Calculations on Zn2SnSiAs2P2 (P1) with LDA (remark: doubtful: it includes the strain energy of another functional's geometry) yield an enthalpy of mixing ΔH$_{mix}$ from the I$\bar{4}$ end members Zn$_2$SnSiAs$_4$ and Zn$_2$SnSiP$_4$ of 3.753 meV per atom.